{"formula": "tetragonal PtCoCa2N", "sg": "P4/mmm, #123", "xc": "PET-OMat-S (machine-learned potential)", "bulk modulus B_0 [GPa]": 89}
{"formula": "BaZrSn2O7", "sg": "C2", "xc": "SevenNet-0 (machine-learned potential)", "bulk modulus B_0 [GPa]": 70}